First-principles data

When B1 C1 Rh1 Y1 (P4/nmm, No. 129) is calculated with HSE, the elastic modulus C33 is 314.3 GPa, the elastic modulus C44 is 46.57 GPa, the Hill-averaged Poisson ratio is 0.329, the polycrystalline longitudinal sound velocity is 6.325 km s⁻¹, the polycrystalline transverse sound velocity is 3.193 km s⁻¹ and the Debye temperature derived from elastic moduli is 451.9 K. When Ba1 Ga2 La1 Zn2 (P-3m1, No. 164) is calculated with SevenNet-l3i5 (machine-learned potential), the volume is 26.5 Å^3/atom. When Al1 Cu2 Ga1 S4 (I-4, No. 82) is calculated with GGA-PBEsol, the calculated energy gap is 1.23 eV. We ran PET-MAD-S 1.6 (machine-learned potential) on Cu1 P1 Sn1 Te1 (R3m, No. 160) and found that its bulk modulus B_0 is 59 GPa. We ran GGA-PBEsol on Au1 Ga1 Ti1 Zn1 (Pmmm, No. 47) (remark: without LO-TO splitting) and found that its highest-frequency Γ mode without LO–TO splitting is 268 cm⁻¹. When Mo1 Se8 Ti1 W2 (Pmm2, No. 25) (sheared by +1.5% between the [010] and [100] axes) is calculated with HSEsol+SOC, the calculated energy gap is 0.00 eV. We ran GGA-PBEsol on Ru2GaAl (Fm-3m) (remark: without LO-TO splitting) and found that its highest-frequency Γ mode without LO–TO splitting is 324 cm⁻¹. When rocksalt InN (Fm-3m, No. 225) is calculated with BLYP, the mean density of states in a window of roughly ±0.4 eV centred on E_F is 0.190 states/eV per atom.